Formula & Space group & Method & Intrinsic resistivity at 300 K [micro-ohm cm] \\
\hline
Ti₄Ni₃ & P6/mmm, hexagonal & DFT (PBEsol) & 36.6 \\
CaPt₃B & P4mm, tetragonal & DFT (PBEsol) & 23.1 \\